DFT results

monoclinic AuLaOS2 (P2_1) | PBEsol+D3(BJ) (remark: doubtful: it includes the strain energy of another functional's geometry) | ΔH_mix relative to LaAuO3 (P21/m) and LaAuS3 (P21/m): 58.41 meV/atom